Computed values

Crystal & System & Method & Remark & Quadrupole coupling C_Q of ¹⁷O [MHz] & Field-gradient asymmetry η \\
\hline
amorphous InGaZnO4 of low density (5.24 g/cm³) & O atom (of a hydroxyl; neighbours Zn at 1.96 Å (which has 3 O), Zn at 2.16 Å (5 O), In at 2.22 Å (3 O); H at 0.984 Å; 0.98 Å from the defect) at interstitial H (charge -1; as a hydroxyl; nearest metals Zn at 2.3 Å, Zn at 2.6 Å, In at 2.9 Å, In at 3.0 Å and In at 3.3 Å) & LAK on r2SCAN geometries & such values missed their lab check; a learned potential made the glass; metals trap two of the electrons, and in HSE06 such forms are almost never as stable as charge +1 & -5.10 & 0.30 \\